Computed values

crystal	space group	method	elastic constant (C44) [GPa]	elastic constant (C55) [GPa]	elastic constant (C66) [GPa]	elastic constant (C15) [GPa]	elastic constant (C25) [GPa]	elastic constant (C35) [GPa]
Ti2Te3	P2_1/m, monoclinic	r²SCAN+rVV10	35.9	38.5	30.8	-2.1	3.0	5.5